First-principles data

According to PET-OMAD-S (machine-learned potential), BiInPd₄Y₄ (P4/m, no. 83) has an E_f of -0.91 eV/atom.
At the PBE level, SnSe₂O₆ (Pa-3, no. 205) shows an E_f of -1.03 eV/atom.
According to PET-OMAD-S (machine-learned potential), Cs₄Si₃S₃ (Fmm2, no. 42) has an E_f of -0.54 eV/atom.
According to PBEsol, Zr₂SnSiO₈ (Cmm2, no. 35) has an E_f of -2.75 eV/atom.
According to PBE, Bi₃SbSe₃Te₃ (Cm, no. 8) (remark: doubtful: it includes the strain energy of another functional's geometry) has an E_f of -0.25 eV/atom.
According to r2SCAN, GeVCSn (Pmm2, no. 25) has an E_f of 0.53 eV/atom.
According to PET-MAD-S 1.6 (machine-learned potential), AuBiSn2 (P-3m1) has an E_f of 0.00 eV/atom.
At the SevenNet-0 (machine-learned potential) level, Zr₃HfS₈ (I-42m, no. 121) shows an E_f of -1.39 eV/atom.
At the PBE level, Sn₃C₂Ge (P3m1, no. 156) shows an E_f of 0.74 eV/atom.
At the PBEsol level, Rb2MnF6 (Fm-3m) shows an E_f of -2.72 eV/atom.
According to MS2, alpha-MoHg₂O₄ (C2/c, no. 15) (remark: doubtful: it includes the strain energy of another functional's geometry) has an E_f of -1.24 eV/atom.
According to revTPSS, WNb₆C₂N₅ (P3m1, no. 156) (remark: doubtful: it includes the strain energy of another functional's geometry) has an E_f of -0.86 eV/atom.
At the PET-OMat-S (machine-learned potential) level, Ga₂PAs (P3m1, no. 156) (P3m1 site ordering, fraction of unlike pairs = 17%) shows an E_f of -0.37 eV/atom.
According to PBEsol, NbHf₂Sr₃O₉ (P-3m1, no. 164) has an E_f of -3.28 eV/atom.
According to LDA, Pt₈GeSi₇ (Pm, no. 6) (remark: doubtful: it includes the strain energy of another functional's geometry) has an E_f of -0.68 eV/atom.
At the PET-MAD-S 1.6 (machine-learned potential) level, CuAg2TeS3I (Cm) shows an E_f of -0.19 eV/atom.
At the r2SCAN level, TiZrGe₂ (Pmmn, no. 59) (remark: doubtful: it includes the strain energy of another functional's geometry) shows an E_f of -0.56 eV/atom.
At the PBEsol level, CuCo7 (P4/mmm) (remark: doubtful: it includes the strain energy of another functional's geometry) shows an E_f of 0.08 eV/atom.
At the PBE level, Mn₂Tb₃C₆ (P6₃/m, no. 176) shows an E_f of -0.28 eV/atom.
According to r2SCAN, Pb2HfZrO6 (P4/mmm) (remark: doubtful: it includes the strain energy of another functional's geometry) has an E_f of -2.77 eV/atom.
At the MACE-MPA-0 (machine-learned potential) level, ZnCd₂MgS₄ (P3m1, no. 156) (P3m1 site ordering, fraction of unlike pairs = 20%) shows an E_f of -0.86 eV/atom.
According to PBEsol, CuNaTe (P4/nmm, no. 129) has an E_f of -0.46 eV/atom.
At the r2SCAN level, MgZrInC (P-6m2) shows an E_f of -0.40 eV/atom.
At the r2SCAN level, Al₄PAs₃ (Amm2, no. 38) shows an E_f of -0.66 eV/atom.